DFT results

Crystal, Space group, Method, Result
B2 Li2 S3 Se1, "C2, monoclinic", DFT (PBEsol), mean electron effective mass 0.41 electron masses
Ni1 Pt1 W6, "P4/mmm, tetragonal", BEEF-vdW, density of states within about 0.4 eV of the Fermi level 0.821 states/eV per atom